optPBE-vdW run on SrCaAu2As2 (Imm2) (remark: doubtful: the cell and its end members may not have kept one structure) finished: energy of mixing from SrAuAs and CaAuAs in the P63/mmc structure = 8.264 meV/atom